First-principles data

Crystal; Space group; Case; Method; Remark; Result
cubic GaAs; -; O interstitial, charge -2, atom: As with 4 Ga at 2.42 to 2.45 Å and 1 O at 2.97 Å, 3.0 Å from the defect; HSE06 ΔSCF on r2SCAN geometries; "such values missed their lab check; one k-point can split like atoms by about 0.3 eV"; As 3d core-level shift relative to the perfect crystal -0.70 eV
amorphous InGaZnO4 of low density (4.75 g/cm³); -; "O atom (bonded to 2 In and 1 Ga; 3.61 Å from the defect) at an O vacancy holding one H (charge +1; as H on metal; the missing O was bonded to 2 In and 1 Zn; nearest metals In at 1.7 Å, In at 2.4 Å, Ga at 3.1 Å, Zn at 3.3 Å and In at 3.6 Å)"; DFT (r2SCAN); "not checked against measurements; a learned potential made the glass; without the cell's charged background, about 0.2 eV higher per unit of positive charge; with the core hole its sign may differ"; "initial-state O 1s core-level shift (CLS) from the mean O binding energy in the defect-free film -0.06 eV; initial-state oxygen 1s core-electron binding energy minus that of the same atom without the defect -0.56 eV"
Ag; Fm-3m, no. 225; in shear on (111) along [11-2], other stresses relaxed; DFT (r2SCAN); -; "length of the most stretched Ag–Ag bond at 0% shear strain 2.903 angstrom; length of the most stretched Ag–Ag bond at 1.4% shear strain 2.920 angstrom; length of the most stretched Ag–Ag bond at 3.5% shear strain 2.946 angstrom; length of the most stretched Ag–Ag bond at 7% shear strain 2.990 angstrom; length of the most stretched Ag–Ag bond at 10.5% shear strain 3.037 angstrom; length of the most stretched Ag–Ag bond at 12.2% shear strain 3.061 angstrom"
reaction RuCl3* → RuCl2* + Cl* on Ru/Si-terminated CsCl-type RuSi(110); -; -; RPBE//rev-vdW-DF2; the saddle has no imaginary mode on a rigid slab; intrinsic activation energy of the surface step, from the adsorbed reactant 0.51 eV
the reaction Al(CH3)3Br* → Al(CH3)3* + Br* on Mo(110); -; -; RPBE//rev-vdW-DF2; "an adsorbate has partly split; a pose with a barely broken bond is lower; the path may rise further; only an estimate, as no saddle converged; further bonds break past the saddle"; intrinsic activation energy of the surface step, from the adsorbed reactant 0.07 eV
bixbyite In2O3; -; Sc replacing In, charge +1, spin 1/2, on the In site with 6 O at a mean 2.19 Å, about C1 symmetry, nucleus: In with 6 O at 2.12 to 2.21 Å, 2.21 Å from the atom with the most spin; DD-PBE0 on HSE06 geometries; the isotropic part lacks core polarization; "Fermi contact hyperfine parameter a of ¹¹⁵In -128 MHz; anisotropic ¹¹⁵In hyperfine interaction constant b (A∥ = a + 2b) -3.65 MHz"
fluorosilicate glass (SiOF) with 7% F (modelled as Si36F8O68); -; reaction Si-F + H2 → Si-H + HF of one molecule with one Si-F bond, at one 1.58 Å bond picked as typical, with the attacked Si bonded to F at 1.58, O at 1.61, O at 1.61 and O at 1.61 Å, and the leaving F to 1 Si; PBE0-D3(BJ) on r2SCAN+rVV10 geometries; "not checked against measurements; the glass is a bond-switching model"; insertion energy of the intact molecule from the gas phase to a site beside the bond in the empty glass -0.13 eV
amorphous Al2O3 on amorphous InGa3Zn2O8; -; "O atom (bonded to 1 H at 0.99 Å, 1 Ga at 1.96 Å, 1 Zn at 2.24 Å and 1 In at 2.47 Å; bonded to the added H; 4.0 Å into the amorphous InGa3Zn2O8 from the interface) at W on Ga's site with added H (charge +4; 2.8 Å into the amorphous InGa3Zn2O8 from the interface) in a stack"; PBEsol ΔSCF on HSE06 geometries; "atoms' shifts narrowly missed their lab check; one small model of the interface; includes a wider rearrangement of the stack; a lower structure may be missing"; "O 1s core-level shift relative to the same atom in the defect-free structure 2.00 eV; contribution of initial-state effects to the oxygen 1s XPS shift compared with the same atom without the defect 1.47 eV; final-state term of ΔEB(O 1s) relative to the same atom in the defect-free model 0.53 eV"
clean TiN (100) facet; -; "MoCl5 adsorbed on a full inhibitor layer of 3-hexyne (bound by hexyne → C6H9* + ½ H2; 2.8 per nm²), 1.78 nm² cell"; r2SCAN+rVV10; -; "smallest separation between an Mo atom of the molecule and an C atom of an inhibitor 2.68 angstrom; d_min(Cl_molecule–Ti_surface) 2.46 angstrom; vertical distance of the precursor's Mo above the undisturbed layer's highest heavy atom -0.6 angstrom; Bader charge of the adsorbate -1.39 e"
H-covered 4H-SiC(000-1) with bilayer steps, apart from the reacting sites; -; reaction SiCl2(g) + CH3* → CH2(SiHCl2)* (insertion in a surface bond) at a surface Si atom at a step's edge, a neighbouring Si bears H, 2.62 nm² cell; rev-vdW-DF2//r2SCAN+rVV10; not checked against measurements; "reactant adsorption energy (negative if bound) -0.64 eV; overall reaction energy, from the separated reactants to the product -1.61 eV"
Si(111) with every atop Si site capped by one H atom; -; ordered monolayer of the alkene C8H8 (Si-H* + R-CH=CH2 → Si-CH2CH2R*, R = phenyl), 5.21 molecules per nm², 2 per cell; BEEF-vdW on rev-vdW-DF2 geometries; "this kind of calculation missed its lab check; such changes were mostly too negative"; ΔWF upon coating (vacuum-level offset, band bending not included) -0.73 eV
gas-phase dissociation ZrCl3(OMe)⁻ → ZrCl2(OMe) + Cl⁻; -; -; ωB97M-V//ωB97X-D3(BJ); not checked against measurements; energy of dissociation at 0 K 2.43 eV
gas-phase reaction InF(OH)2 → In(OH)2 + F; -; -; a collision-limit estimate on ωB97M(2)//PBE0-D3(BJ); not checked against measurements; "maximum possible log10 k∞ at 200 °C, k∞ in s⁻¹ -32.4; maximum possible log10 k∞ at 300 °C, k∞ in s⁻¹ -23.8; maximum possible log10 k∞ at 400 °C, k∞ in s⁻¹ -17.7"
SiO2; -; recoiling O atom, α-quartz structure, bonded to 2 Si, 180-atom cell at 0 K, kicked about 3° off [0001], 68° from pointing at a bonded neighbour, on a line that passes 1.2 Å from the O atom 3.0 Å ahead, one trajectory after a recoil of 14.3 eV; r2SCAN molecular dynamics; -; "instantaneous KE of the primary recoil (t = 2.59 fs) 13.18 eV; instantaneous KE of the primary recoil (t = 4.4 fs) 11.87 eV; instantaneous KE of the primary recoil (t = 6.31 fs) 10.55 eV; instantaneous KE of the primary recoil (t = 8.34 fs) 9.15 eV; instantaneous KE of the primary recoil (t = 12.95 fs) 5.90 eV; instantaneous KE of the primary recoil (t = 18.99 fs) 2.97 eV"
amorphous multicomponent oxide with In, Ga and Zn cations in a mole ratio of 10:1:1; -; "O atom (bonded to 3 In and 1 Ga; 3.96 Å from the defect) at interstitial H (charge +1; as a hydroxyl; nearest metals Zn at 2.4 Å, In at 2.6 Å, Ga at 2.6 Å, In at 2.7 Å and In at 2.8 Å)"; DFT (r2SCAN); "not checked against measurements; a learned potential made the glass; without the cell's charged background, about 0.2 eV higher per unit of positive charge; with the core hole its sign may differ"; "initial-state O 1s core-level shift (CLS) from the mean O binding energy in the defect-free film 0.31 eV; initial-state oxygen 1s core-electron binding energy minus that of the same atom without the defect 0.24 eV"
RhSi; Pnma, no. 62; antisite Rh on the Si sublattice; PBEsol + defect scattering theory; "not checked against measurements; only the initial slope, as a whole at.% may add far less"; orientationally averaged specific residual resistivity (dilute limit) 274 μΩ cm per at.%
amorphous HfO2 with 6.7×10¹⁴ OH/cm²; -; "tetrakis(dimethylamido)hafnium adsorbed on a full inhibitor layer of butylamine (bound by BuNH2 + OH* → C4H10N* + H2O; 4.2 per nm²), less one molecule per cell,, 1.19 nm² cell, gas at 10 Pa"; transition-state theory on rev-vdW-DF2//r2SCAN+rVV10; "not checked against measurements; one patch of a glass that a learned potential made; the adsorbed precursor has a lower state, perhaps behind a barrier; with estimated vibrations"; log10 of the equilibrium site occupancy (fraction of sites) by the intact molecule at 250 °C, neglecting reactions -8.8
gas-phase dissociation InMeBr2⁻ → InMeBr⁻ + Br; -; -; ωB97M-V//ωB97X-D3(BJ); not checked against measurements; energy of dissociation at 0 K 2.88 eV
amorphous In-Ga-Zn oxide (In:Ga:Zn = 1:2:1); -; "O atom (bonded to 2 In, 1 Ga and 1 Zn; to 2 In and 1 Ga without the defect; 3.14 Å from the defect) at interstitial H (charge -1; as H on metal; nearest metals Zn at 1.6 Å, Ga at 1.8 Å, In at 3.1 Å, Ga at 3.2 Å and Ga at 3.2 Å)"; DFT (r2SCAN); "such values missed their lab check; a learned potential made the glass; usually not the lowest form at this charge; the sign means little, as η is near 1"; "¹⁷O C_Q -3.37 MHz; asymmetry ηQ of the quadrupole coupling tensor 0.94"
aqueous half-reaction [Ru(C3H4N2)(H2O)5]³⁺ + e⁻ ⇌ [Ru(C3H4N2)(H2O)5]²⁺; -; ligand, in any protonation state: pyrazole; r2SCAN-D4/SMD//B3LYP-D4 with no outer waters and a literature proton hydration energy; "the same calculation in ωB97M-V/SMD missed its lab check; the method's mean absolute error on like measurements is 0.26 V"; E°_red (vs. SHE) 0.47 V
AlBr2Cl adsorbed on Al-terminated γ-TiAl(110); -; -; r2SCAN+rVV10//rev-vdW-DF2; "the same calculation in rev-vdW-DF2 missed its lab check; the slab's lower magnetic state isn't used"; "adsorption energy ΔE_ads (exothermic negative) -2.21 eV; formation energy referenced to solid Al and gas-phase HBr, HCl and H2 -5.33 eV"
fifth intermediate in the aqueous cleavage of the Si-N bond of Si(OSiH3)(NH2)2-NHSiH3 (a cluster model of silicon oxynitride) by HF with H3O⁺; -; "3 further explicit waters, etchant at 1 mol/L, its parts already together, associative path; at this point: adduct"; B3LYP-D4/C-PCM; -; "Si–N(leaving group) distance 1.943 angstrom; new Si–F bond length 1.698 angstrom; bond angle between the newly attached and departing groups 179 degrees"
Cu adatom on pseudomorphic 2 ML Ir/Ru(0001); -; -; transition-state theory on r2SCAN+rVV10; "not checked against measurements; the program warned about an electronic state; the added element's arrangement is assumed"; "jump rate per path along the easiest diffusion direction at 25 °C 4.4e+09 s⁻¹; jump rate per path along the easiest diffusion direction at 100 °C 1.5e+10 s⁻¹; jump rate per path along the easiest diffusion direction at 250 °C 6.4e+10 s⁻¹"
anatase TiO2; I41/amd; Ru on Ti's site; DFT (r2SCAN); -; "QTAIM charge of the Ru atom with the defect in the +4 charge state 2.53 e; QTAIM charge of the Ru atom with the defect in the +3 charge state 2.44 e; QTAIM charge of the Ru atom with the defect in the +2 charge state 2.33 e; QTAIM charge of the Ru atom with the defect in the +1 charge state 2.23 e; QTAIM charge of the Ru atom with the defect in the 0 charge state 2.00 e; QTAIM charge of the Ru atom with the defect in the -1 charge state 1.72 e"